Computed values

gas-phase reaction Al(C2H5)2(acac) → AlH(C2H5)(acac) + C2H4, acac: acetylacetonate by ωB97M-V//PBE0-D3(BJ) (remark: not checked against measurements) => heat of reaction, ΔH, at 298 K 122.9 kJ/mol
gas-phase reaction Ru(C2H5)Cp(CO)2 + B(OH)(OSiH3)2 → Ru(OB(OSiH3)2)Cp(CO)2 + C2H6, second reactant: a molecular model of boron's hydroxyl; surface modeled: silica by PBE0-D3(BJ)//ωB97X-D3(BJ) (remark: not checked against measurements) => reaction enthalpy ΔHr (298 K) -12.2 kJ/mol
gas-phase reaction ZrCl3(OiPr) → ZrCl3(OH) + propene by PBE0-D3(BJ) (remark: not checked against measurements) => ΔrH(298 K) 90.1 kJ/mol, reaction entropy at 298 K and 1 bar 167 J/(mol K)
insertion channel of the gas-phase SiH2 + SiBr4 reaction leading to SiH2BrSiBr3 by r2SCAN-D4//ωB97X-D3(BJ) => reaction enthalpy ΔHr (298 K) -261.8 kJ/mol
the gas-phase reaction BCl2(StBu) → BCl2(SH) + Me2C=CH2 by ωB97M-V//PBE0-D3(BJ) (remark: not checked against measurements) => ΔrH(298 K) 75.9 kJ/mol, G(products) − G(reactants) at 298 K and 1 bar 21 kJ/mol, G(products) − G(reactants) at 500 K and 1 bar -18 kJ/mol, G(products) − G(reactants) at 700 K and 1 bar -57 kJ/mol
gas-phase reaction Al(CH3CH(CH2)CH3)2(hfac) → Al(CH3CH(CH2)CH3)(hfac) + CH3CH(CH2)CH3, hfac: hexafluoroacetylacetonate by rev-vdW-DF2//PBE0-D3(BJ) (remark: not checked against measurements) => heat of reaction, ΔH, at 298 K 226.5 kJ/mol
gas-phase reaction MoI3 + NH3 → MoI2(NH2) + HI by r2SCAN-D4//PBE0-D3(BJ) (remark: not checked against measurements) => ΔrH(298 K) 52.9 kJ/mol
gas-phase reaction SiH3N(CH3)2 → HN(CH3)2 + SiH2 by ωB97M(2)//PBE0-D3(BJ) (remark: not checked against measurements) => heat of reaction, ΔH, at 298 K 274.4 kJ/mol
gas-phase reaction Sc(Me-amd)3 → Sc(CH3NC(CH3)NCH2)(Me-amd) + HMe-amd, HMe-amd: N,N'-dimethylacetamidine, Me-amd: N,N'-dimethylacetamidinate by ωB97M(2)//PBE0-D3(BJ) (remark: not checked against measurements) => heat of reaction, ΔH, at 298 K 303.4 kJ/mol
gas-phase reaction HF + Si(OH)(OSiH3)3 → H2O + SiF(OSiH3)3, second reactant: a molecular model of a lone silanol; surface modeled: silica by r2SCAN-D4//ωB97X-D3(BJ) (remark: not checked against measurements) => reaction enthalpy ΔHr (298 K) -40.6 kJ/mol
the gas-phase reaction CFCOH → CHF + CO by RPBE//PBE0-D3(BJ) (remark: not checked against measurements) => heat of reaction, ΔH, at 298 K 53.9 kJ/mol
gas-phase addition of CH3OH to Ta((CH3)3CN)(N(CH3)2)3 to give Ta((CH3)3CNH)(N(CH3)2)3(CH3O) (with CH3OH as the second reactant) by r2SCAN-D4//ωB97X-D3(BJ) (remark: not checked against measurements) => reaction enthalpy ΔHr (298 K) -113.6 kJ/mol
gas-phase reaction SiMe3Cl + HF → SiMe2FCl + CH4 by r2SCAN-D4//PBE0-D3(BJ) => ΔrH(298 K) -150.6 kJ/mol
gas-phase reaction HI → H + I by RPBE//PBE0-D3(BJ) (remark: not checked against measurements) => heat of reaction, ΔH, at 298 K 278.6 kJ/mol
the gas-phase reaction SiCl3N(C(CH3)(NCH3))(CH3) → CH3NC(CH3)NCH2 + SiHCl3 by PBE0-D3(BJ) (remark: not checked against measurements) => heat of reaction, ΔH, at 298 K 227.6 kJ/mol, reaction entropy at 298 K and 1 bar 186 J/(mol K)
gas-phase reaction Ru(EtCp)(dmpd) + H2 → Ru(EtCp)H + Hdmpd, dmpd: 2,4-dimethylpentadienyl by PBE0-D3(BJ) (remark: not checked against measurements) => ΔrH(298 K) 274.0 kJ/mol, reaction entropy at 298 K and 1 bar 119 J/(mol K)